Simulation summary

Within HSE06 on r2SCAN geometries, a Ga atom (with a share of the trapped electrons; neighbours O at 1.93, 1.94 and 2.00 Å; nearest metal In at 2.63 Å; 1.86 Å from the defect) at an O vacancy (charge 0; the missing O was bonded to 1 In and 2 Ga; nearest metals Ga at 1.9 Å, In at 2.2 Å, Ga at 3.0 Å, In at 3.0 Å and Zn at 3.5 Å) in amorphous InGaZnO$_{4}$ (a-InGaZnO$_{4}$) (remark: such values missed their lab check; a learned potential made the glass; includes a lasting rearrangement of the glass; the sign means little, as η is near 1) is found to have a ⁷¹Ga quadrupolar coupling constant C_Q of 19.6 MHz and an asymmetry parameter η of the electric field gradient tensor of 0.89.